Computed values

formula  system  functional  remark  result
bare Cu(111)  ordered monolayer of the carboxylic acid C19H38O2 (R-COOH → RCOO* + ½ H2, R = octadecyl), 4.55 molecules per nm², 1 per cell  BEEF-vdW on rev-vdW-DF2 geometries  not checked against measurements  per-molecule reaction energy ΔEr (from the uncoated surface and gaseous reactant, ΔEr < 0 favorable) -1.46 eV; bare-substrate work function 4.98 eV
freestanding (101)-oriented HfO₂ thin film 8 cation layers thick, cut from the ferroelectric orthorhombic Pca2_1 phase  polar axis ∥ c, 1 (O → 2 Cl)/36 Å² on each face, +/− faces defined by as-cut P  r2SCAN+rVV10  not checked against measurements; the film left that phase as it relaxed, and what it became depends on the search  surface excess energy per unit area, averaged over the top and bottom surfaces and referenced to the crystal and free HCl and H₂O at 0 K 0.838 J/m2; ΔE vs. bulk m-phase (P21/c) and free HCl and H₂O at 0 K 282.6 meV per cation; ΔE_rxn per O exchanged for 2 Cl (clean-slab reference, HCl consumed, H₂O formed, negative if favored) -3.481 eV; vacuum level (VL) offset of the +P face with respect to the −P face -0.01 eV
corundum (aluminum oxide)  substitutional Ni impurity at the Al site (Ni_Al), orientation-averaged, defect charge -1, spin moment 2 μB, concentration 1·10²⁰ cm⁻³, neglecting scattering by free electrons and holes  PBEsol (partly with r2SCAN force constants) + T-matrix and Boltzmann transport  the same calculation in r2SCAN missed its lab check on dopants that give free carriers; the defect's scattering is probably a little low; leaves out scattering by the defect's spin or reorientation  loss of lattice thermal conductivity (LTC) at 300 K 15 %; defect-induced thermal resistivity at 300 K 4.7 m K/kW
the gas-phase silylation AlF3 + SiH2Cl2 → Al(SiHCl2)F2 + HF  -  r2SCAN-D4//ωB97X-D3(BJ)  not checked against measurements; the saddle lies below the separated products  ΔH‡(298 K) relative to separated reactants on the singlet surface 152.1 kJ mol⁻¹
the asymmetric 52.2° grain boundary (3 -4 0)/(2 -11 10) (Σ75) in L12 Al3Sc  -  DFT-r2SCAN  -  excess volume per unit area 0.44 Å; shortest Al-Al contact 2.51 Å; shortest Al–Sc interatomic distance 2.67 Å; shortest Sc-Sc contact 3.15 Å
(2×1) dimer reconstruction of silicon (100) bearing one chemisorbed hydrogen atom on each dimer atom  reaction Si-H* + SiMe3(NHSiMe3) → Si-SiMe3* + SiMe3(NH2) (ligand exchange on a hydrogen-ended surface), 1.18 nm² surface cell  HSE06-D3(BJ)//r2SCAN+rVV10 with a ωB97M-V cluster correction  not checked against measurements  activation energy Ea measured from the adsorbed state 1.69 eV; ETS relative to the separated reactants 1.11 eV; reverse activation energy relative to the adsorbed products 1.28 eV; overall barrier for reaction and desorption, taken as the largest uphill energy difference from any earlier to any later state 1.69 eV
gaseous Te(OH)(OiPr)  name: hydroxo(isopropoxo)tellurium  ωB97M-V//ωB97X-D3(BJ)  -  Te 5p character of the excess-electron orbital in the relaxed anion 90 %; O 2p character of the excess-electron orbital in the relaxed anion 8 %; rms radius of the anion orbital holding the extra electron after geometry relaxation 1.7 Å
gas-phase dissociation InH2Ph⁺ → InH2 + Ph⁺  -  ωB97M-V//ωB97X-D3(BJ)  not checked against measurements  ΔE of dissociation at 0 K 2.75 eV